When C substituting for N in Hf2GeN in P63/mmc (1 in 8) is calculated with vdW-DF3-opt2, the DOS within ~0.4 eV of EF is 0.373 states/eV per atom.
We ran HSE12s on ZrCu4Al in F-43m and found that its DOS within ~0.4 eV of EF is 0.483 states/eV per atom.
We ran vdW-DF3-opt1 on orthorhombic IrNi3Si2 in Pmc21 and found that its DOS within ~0.4 eV of EF is 0.307 states/eV per atom.
We ran r²SCAN on rhombohedral Ba2Pd3In in R-3m and found that its DOS within ~0.4 eV of EF is 0.574 states/eV per atom.
We ran r2SCAN+D3(BJ) on Te substituting for Se in V2Se in P4/nmm (1 in 8) and found that its DOS within ~0.4 eV of EF is 0.746 states/eV per atom.
We ran HSE06 on cadmium substituting for calcium (CdCa) in tetragonal SrCa2Zn2 in P4/mbm (with 6.25% cadmium) and found that its DOS within ~0.4 eV of EF is 0.606 states/eV per atom.
When a neutral N vacancy (site 2 of 6) in HfZrTi4N6 in P3m1 (48-atom cell) is calculated with SOGGA, the DOS within ~0.4 eV of EF is 0.404 states/eV per atom.
When the neutral germanium self-interstitial (Ge_i) in tetragonal MgVGe in P4/nmm (24-atom supercell) is calculated with r²SCAN, the DOS within ~0.4 eV of EF is 0.316 states/eV per atom.
We ran OFR2 on β1-Cu3Al in Fm-3m and found that its DOS within ~0.4 eV of EF is 0.274 states/eV per atom.
We ran PBEsol on Ir substituting for Mo in A15 Mo3Si in Pm-3n (1 in 24) and found that its DOS within ~0.4 eV of EF is 0.523 states/eV per atom.
We ran r²SCAN on a neutral tantalum-site vacancy (VTa) in orthorhombic TaCoSi in Pnma (24-atom supercell) and found that its DOS within ~0.4 eV of EF is 0.575 states/eV per atom.
When a neutral zirconium-site vacancy (VZr) in cubic Zr4As3 in I-43d (28-atom supercell) is calculated with HSE06, the DOS within ~0.4 eV of EF is 0.414 states/eV per atom.
When neutral oxygen in an interstitial position (O_i) in monoclinic Hf4NbCN4 in Cm (30-atom supercell) is calculated with MS-PBEl, the DOS within ~0.4 eV of EF is 0.254 states/eV per atom.
We ran HSE06 on monoclinic HfTi4MoN6 in C2/m and found that its DOS within ~0.4 eV of EF is 0.297 states/eV per atom.
When tetragonal NbRu3Al2 in P4/mmm is calculated with PBEsol, the DOS within ~0.4 eV of EF is 0.482 states/eV per atom.
When monoclinic Ba2Mg2Au2Si3Ge in C2 is calculated with r²SCAN, the DOS within ~0.4 eV of EF is 0.277 states/eV per atom and the mixing energy relative to BaMgAuSi2 and BaMgAuGe2 in the I-4m2 structure is -3.007 meV atom⁻¹.